{"formula": "V4MoMn5", "sg": "P4/mmm", "case": "(101) surface, 11.2 Å film", "xc": "HSE", "calculated band gap [eV]": 0.0}
{"formula": "hexagonal Ag5Al", "sg": "No. 189", "case": "(10-10) surface plane, 8.6 Å slab", "xc": "PET-OMat-S (machine-learned potential)", "surface energy [J/m²]": 0.9}
{"formula": "tetragonal nickel tantalate", "sg": "No. 136", "case": "Sn-on-Ta substitution, substituted fraction x = 1/8", "xc": "HSE", "remark": "doubtful: the moment doesn't fit the electron count, so bands are partly filled on this k-mesh", "calculated widest gap near the Fermi level [eV]": 1.330, "calculated gap between filled and empty levels [eV]": 0.000, "net spin moment of the cell [μB]": 6, "largest spin moment on one atom [μB]": 1.736}
{"formula": "cubic TaPtSi", "sg": "No. 216", "xc": "SCAN", "density of states within about 0.4 eV of the Fermi level [states/eV per atom]": 1.033}
{"formula": "tetragonal Ta2WSi2", "sg": "No. 127", "case": "(100) surface plane, 13.1 Å slab", "xc": "optB88-vdW", "work function [eV]": 4.7}
{"formula": "TaOI2", "case": "neutral Ta vacancy in a sheet, 32-atom cell", "xc": "GGA-PBEsol", "remark": "doubtful: the cell isn't fully relaxed", "calculated widest gap near the Fermi level [eV]": 0.588, "calculated gap between filled and empty levels [eV]": 0.000}
{"formula": "orthorhombic Hf3TiNb2CoSb2", "sg": "No. 38", "xc": "MACE-MPA-0 (machine-learned potential)", "volume [Å³ per atom]": 19}
{"formula": "orthorhombic LaBi2Sb2", "sg": "No. 63", "case": "(100) surface plane, 9.0 Å slab", "xc": "r²SCAN", "remark": "doubtful: it includes the strain energy of another functional's geometry", "surface energy [J/m²]": 0.5}
{"formula": "CaSnO3", "sg": "Pnma", "case": "P substituting for O (next to 2 Ca and 2 Sn), 1 in 24", "xc": "r²SCAN", "substitution energy [eV]": 7.0}
{"formula": "Mg2C", "sg": "Fm-3m", "case": "Rh substituting for Mg, 3.85% Rh", "xc": "HSE", "remark": "doubtful: the cell's symmetry or starting geometry may have kept it from a lower structure", "calculated widest gap near the Fermi level [eV]": 0.765, "calculated gap between filled and empty levels [eV]": 0.765, "net spin moment of the cell [μB]": 3, "largest spin moment on one atom [μB]": 1.412}
{"formula": "rhombohedral Ti2Pt3Zn2", "sg": "No. 166", "case": "(0001) surface plane, 6.6 Å slab", "xc": "GGA-PBEsol", "density of states within about 0.2 eV of the Fermi level [states/eV per atom]": 0.606}
{"formula": "C14 MgIr2", "case": "neutral Mg-on-Ir antisite (6-fold site), supercell of 36 atoms, under iridium-rich conditions", "xc": "optPBE-vdW", "remark": "doubtful: it includes the strain energy of another functional's geometry", "formation energy [eV]": 1.0}